Calculated properties

formula; functional; remark; result
gas-phase ligand-exchange reaction In(CH3)3 + BBr3 → In(CH3)2Br + BBr2CH3; ωB97M-V//ωB97X-D3(BJ); not checked against measurements; "ΔHr(T = 298 K) -131.4 kJ/mol; ΔrG(100 °C, 1 bar) -131.9 kJ/mol; ΔrG(200 °C, 1 bar) -131.8 kJ/mol; ΔrG(300 °C, 1 bar) -131.7 kJ/mol; ΔrG(400 °C, 1 bar) -131.5 kJ/mol"
the gas-phase abstraction RhF6 + GeH3 → RhF5 + GeH3F; r2SCAN-D4//ωB97X-D3(BJ); the same calculation in ωB97M-V missed its lab check on transition metals' reaction enthalpies; ΔHr(T = 298 K) -254.3 kJ/mol
gas-phase formation of Si(OCH3)4 and HF from SiF(OCH3)3 and CH3OH by protonolysis; CCSD(T)//ωB97X-D3(BJ); -; ΔHr(T = 298 K) 35.0 kJ/mol
gas-phase ligand-exchange reaction Ga(C2H5)3 + Ga(CH3)3 → Ga(C2H5)2(CH3) + Ga(C2H5)(CH3)2; PW6B95-D3(BJ)//ωB97X-D3(BJ); not checked against measurements; ΔHr(T = 298 K) -0.5 kJ/mol